Simulation summary

## TiSiO4 (space group P2), In substituting for Ti (site 2 of 2), 1 in 6
PBE results
lattice constant a: 5.981 Å
lattice constant b: 5.454 Å
lattice constant c: 9.585 Å
mean distance from the doped site to its 4 nearest neighbours: 2.031 Å
change in volume per atom: 4.125 %

## Al2AsSb (space group Cm)
LDA results
density of states within about 0.2 eV of the Fermi level: 0.361 states/eV per atom

## rock-salt titanium mononitride, (110) surface, 7.5 Å slab
PBE results
work function: 3.08 eV
observed: TiN (Fm-3m): work function = 4.7 eV

## ruthenium aluminide, (110) film, ca. 11 Å thick, outermost aluminum exchanged for titanium
PBE results
density of states within about 0.2 eV of the Fermi level: 0.710 states/eV per atom